1. AsH3 on Si0.5Ge0.5(100)-(2×1):Cl, one Cl on every dimer atom, coverage 0.82 per nm², intact: rev-vdW-DF2//r2SCAN+rVV10 (remark: not checked against measurements; one random arrangement of the alloy) E_slab+ads − E_slab − E_ads,free -0.14 eV
2. NMe3 adsorbed on fluorinated α-Al2O3(0001), with 15.3 bridging F per nm², coverage 0.73 per nm², intact: r2SCAN+rVV10 (remark: not checked against measurements) E_slab+ads − E_slab − E_ads,free -0.45 eV
3. Al(NMe2)3 adsorbed on α-quartz SiO2(0001) with 9.7 geminal silanols per nm², coverage 0.70 per nm², intact: r2SCAN+rVV10 (remark: this method missed its lab check; counts from the monomer, though the vapour can be largely dimers; at best metastable, as a reacted form is lower in r2SCAN+rVV10) E_slab+ads − E_slab − E_ads,free -0.39 eV
4. IrO2 adsorbed on the Ir(211) surface: RPBE//rev-vdW-DF2 (remark: the same calculation in rev-vdW-DF2 missed its lab check) chemisorption or physisorption energy (negative if bound) -3.99 eV, formation energy relative to Ir(s), H2O(g) and H2(g) 1.55 eV
5. ZnEt2 adsorbed on hydroxylated monoclinic HfO2(-111), with 2.3 terminal OH and 2.3 bridging OH per nm², coverage 0.76 per nm², intact: ωB97M-V//r2SCAN+rVV10 (remark: not checked against measurements) E_slab+ads − E_slab − E_ads,free -1.60 eV
6. SiF3CH3 adsorbate on PtSi(011) with Si termination, indexed with axes b < a < c: rev-vdW-DF2 (remark: this method missed its lab check) chemisorption or physisorption energy (negative if bound) -0.29 eV, E_f (vs. CH4(g), SiH4(g), HF(g), H2(g)) -4.15 eV
7. 1,3-dimethylimidazol-2-ylidene adsorbed on amorphous Si2N2O with 1.7 NH2, 3.4 OH and 3.4 NH per nm², coverage 0.85 per nm², intact: HSE06-D3//r2SCAN+rVV10 (remark: not checked against measurements; one small patch, and a learned potential made the glass; the surface is metastable, as it has a lower form) E_slab+ads − E_slab − E_ads,free -1.10 eV
8. SiMe4 adsorbed on Si(110), with one H on each top Si atom, coverage 0.80 per nm², intact: ωB97M-V//r2SCAN+rVV10 (remark: not checked against measurements) E_slab+ads − E_slab − E_ads,free -0.34 eV
9. Hhfac adsorbed on Al-terminated θ-CuAl2(001), Hhfac: hexafluoroacetylacetone (enol): RPBE//rev-vdW-DF2 (remark: the same calculation in rev-vdW-DF2 missed its lab check) chemisorption or physisorption energy (negative if bound) -1.39 eV, E_f (vs. H2O(g), CH4(g), HF(g), H2(g)) 9.94 eV
10. Sn(NMe2)4 adsorbed on bare InP(110), coverage 0.68 per nm², intact: RPBE-D3//r2SCAN+rVV10 (remark: the same calculation in r2SCAN+rVV10 missed its lab check; partly dissociated, with a bond stretched by over 18%; at best metastable, as a reacted form is lower in r2SCAN+rVV10) E_slab+ads − E_slab − E_ads,free -1.72 eV
11. SiMe3(NMe2) adsorbed on bare bixbyite In2O3(111), coverage 0.56 per nm², intact: r2SCAN+rVV10 (remark: not checked against measurements) E_slab+ads − E_slab − E_ads,free -1.44 eV
12. hydroxylated monoclinic ZrO2(-111) (4.5 bridging OH per nm²) with adsorbed SiH3(NiPr2), coverage 0.75 per nm², intact: RPBE-D3//r2SCAN+rVV10 (remark: not checked against measurements; a bond of the surface opens) E_slab+ads − E_slab − E_ads,free -0.94 eV
13. dicobalt hexacarbonyl tert-butylacetylene adsorbed on a free monolayer of WSe2, coverage 0.66 per nm², intact: r2SCAN+rVV10 (remark: not checked against measurements) E_slab+ads − E_slab − E_ads,free -0.78 eV
14. Ti(C6H6)2* on Si-terminated TiSi(210) (cell axes b < c < a): RPBE//rev-vdW-DF2 (remark: the same calculation in rev-vdW-DF2 missed its lab check) chemisorption or physisorption energy (negative if bound) 0.09 eV, formation energy relative to Ti(s), CH4(g) and H2(g) 14.54 eV
15. Si2Cl6/NiAl(110), clean surface, coverage 1.08 per nm², intact: vdW-DF2 (remark: the same calculation in r2SCAN+rVV10 missed its lab check; at best metastable, as a reacted form is lower in r2SCAN+rVV10) E_slab+ads − E_slab − E_ads,free -0.44 eV
16. SiF3I adsorbate on the Ni/Si-terminated NiSi(111) facet: RPBE//rev-vdW-DF2 (remark: the same calculation in rev-vdW-DF2 missed its lab check) chemisorption or physisorption energy (negative if bound) 0.17 eV, E_f (vs. HF(g), SiH4(g), HI(g), H2(g)) -3.81 eV